Simulation summary

1. Na₂SrGeBr₆ (R3): DFT (LDA) volume 29.3 Å³ per atom
2. CaAg₅Si (P4/mmm), at the lattice parameters of CaPd₅Si: DFT-r2SCAN resistivity at 300 K 10.0 μΩ cm
3. Y₂ScMg (P4mm): DFT-PBEsol resistivity times mean free path, ρλ (mean over directions) 14.80 10⁻¹⁶ Ω m², resistivity times mean free path, ρλ (in the basal plane) 15.70 10⁻¹⁶ Ω m², resistivity times mean free path, ρλ (along c) 13.28 10⁻¹⁶ Ω m², Poisson's ratio (Hill average) 0.315, longitudinal speed of sound in a polycrystal 4.256 km/s, transverse speed of sound in a polycrystal 2.213 km/s
4. Y2AgF8 (C2/m), on the lattice of La2AgF8: DFT-r2SCAN mean distance to the nearest neighbour 2.201 Å, mean distance from the Y site to its 8 nearest neighbours 2.361 Å
5. Ni₅PdCu₂ (I4/mmm): DFT-PBEsol density of states within about 0.2 eV of the Fermi level 1.171 states/eV per atom, spin polarisation near the Fermi level -55.26 %, shear modulus (Hill average) 85.20 GPa, Young's modulus (Hill average) 224.8 GPa, elastic constant C11 352.8 GPa, elastic constant C12 98.64 GPa
6. BaSnWO₆ (P312): DFT-HSE06 calculated smallest direct gap 4.060 eV, hole mass (harmonic mean over directions) 1.946 m_e, shear modulus (Hill average) 37.12 GPa, Young's modulus (Hill average) 97.96 GPa, elastic constant C11 205.6 GPa, elastic constant C12 109.0 GPa
7. Ti2CO (P-3m1): DFT-HSE06 calculated band gap 0.00 eV
8. Cs₂Ag₂SeTe (P4mm), at the lattice parameters of Cs₂Na₂SeTe: DFT-HSE06 calculated smallest direct gap 1.637 eV
9. La2Zr2O7 (C2/m): GW (G0W0@r2SCAN) calculated band gap 5.61 eV
10. K₃Na₆As₂P (Immm), +3% biaxial (010) strain at constant perpendicular cell length: DFT-HSE06 lowest optical phonon at the zone centre (negative if imaginary) 33.12 cm⁻¹
11. Cs₂SbF₅ (Cmcm): TPSSh calculated band gap 5.83 eV
12. VCo₃Zn₂ (P4/mmm): DFT-HSE06 energy of formation 0.21 eV per atom